First-principles data

r2SCAN+DMFT on the frontier bands at 600 K predicts that Mo2O3 [R-3c, #167] has an instantaneous local moment along one axis by DMFT on the frontier bands of 2.81 μB. r2SCAN+rVV10 gives BiSb3S6 [P21/m, #11] a bulk modulus of 32 GPa. r2SCAN+rVV10 predicts that CaTh3N4 [Pm-3m, #221] has a volume of 16.7 Å³ per atom. r2SCAN predicts that the (110) surface of MnGa2 [P-1] has a surface energy of 0.96 J/m². r2SCAN gives Li6Rh2In [R-3m, #166] a volume of 14.8 Å³ per atom. r2SCAN+U gives double perovskite Ba2NiMoO6 [Fm-3m, #225] a formation energy of -2.49 eV per atom. r2SCAN predicts that the (010) GdAsO3 surface [P21/c, #14] has a surface energy of 0.55 J/m². r2SCAN+DMFT at 600 K with a fixed double counting, paramagnetic predicts that CrMnSb2 [P-3m1, #164] has a paramagnet's gap by DMFT of 0.0 eV, a largest instantaneous local moment along one axis by DMFT of 3.66 μB and a paramagnet's largest lasting local moment along one axis by DMFT of 3.45 μB.